First-principles data

## WSi2N4 [P-6m2]
r2SCAN results
formation energy: -1.1 eV per atom